Simulation summary

- freestanding (010)-oriented HfO2 thin film 8 cation layers thick, cut from the ferroelectric orthorhombic Pca2_1 phase, c as the polar axis, uptake of 2 H2O per surface in a 26 Å² cell: r2SCAN+rVV10 (remark: not checked against measurements) polar displacement in the film's middle as a share of the bulk's (along the bulk's direction) 104 %, polar displacement of the cations relative to the anions in the film's middle (in-plane magnitude) 0.299 Å, polar displacement of the cations relative to the anions in the film's middle (out-of-plane magnitude) 0.000 Å
- freestanding (100)-oriented ZrO2 thin film 4 cation layers thick, cut from the ferroelectric orthorhombic Pca2_1 phase, c as the polar axis, 2 O removed from each side per 26 Å² cell, 2 F added for every O removed: r2SCAN+rVV10 (remark: not checked against measurements) polar displacement in the film's middle as a share of the bulk's (along the bulk's direction) 102 %, polar displacement of the cations relative to the anions in the film's middle (in-plane magnitude) 0.295 Å, polar displacement of the cations relative to the anions in the film's middle (out-of-plane magnitude) 0.000 Å
- free-standing wurtzite (P6_3mc) AlN(0001) slab with 6 cation layers, 2×2 in-plane supercell, A = 33 Å², 2 NH2⁻ added to the positive termination and an equal number of H⁺ to the negative one: r2SCAN+rVV10 (remark: not checked against measurements) polar displacement in the film's middle as a share of the bulk's (along the bulk's direction) 81 %, polar displacement of the cations relative to the anions in the film's middle (in-plane magnitude) 0.000 Å, polar displacement of the cations relative to the anions in the film's middle (toward the positive face) 0.474 Å
- freestanding (110)-oriented Hf0.5Zr0.5O2 thin film 8 cation layers thick, cut from the ferroelectric orthorhombic Pca2_1 phase, c-axis polarization, alternating hafnium and zirconium planes, H2O uptake of 2 per 37 Å² per side: r2SCAN+rVV10 (remark: not checked against measurements) polar displacement in the film's middle as a share of the bulk's (along the bulk's direction) 93 %, polar displacement of the cations relative to the anions in the film's middle (in-plane magnitude) 0.269 Å, polar displacement of the cations relative to the anions in the film's middle (out-of-plane magnitude) 0.000 Å
- free-standing wurtzite (P6_3mc) ZnO(0001) slab with 4 cation layers, 2×2 cell, with 1 × (O²⁻ added on the positive face and O²⁻ taken off on the negative face) per 36 Å² cell: r2SCAN+rVV10 (remark: not checked against measurements) polar displacement in the film's middle as a share of the bulk's (along the bulk's direction) 101 %, polar displacement of the cations relative to the anions in the film's middle (in-plane magnitude) 0.000 Å, polar displacement of the cations relative to the anions in the film's middle (toward the positive face) 0.633 Å